At the DFT (r2SCAN) level, Y2Co2SnGeC (space group Cm) shows an elastic constant (C44) of 83.8 GPa, an elastic constant (C55) of 51.9 GPa, an elastic constant (C66) of 52.6 GPa, an elastic constant (C15) of 3.6 GPa, an elastic constant (C25) of 11.0 GPa and an elastic constant (C35) of -12.4 GPa. At the DFT (r2SCAN) level, Sr2NdCu2GaO7 (space group Ima2, #46) shows an elastic constant (C11) of 190 GPa, an elastic constant (C12) of 81.1 GPa, an elastic constant (C13) of 75.0 GPa, an elastic constant (C22) of 224 GPa, an elastic constant (C23) of 84.2 GPa and an elastic constant (C33) of 247 GPa.